DFT results

Q: What does DFT (PBE) give for In₃Ga₂N₂As₃ [R3m]?
A: The ΔE_f is 0.07 eV per atom.

Task: estimate the DFT (PBEsol) result for PtAu4 [Immm].
Answer: ΔE_f 0.02 eV per atom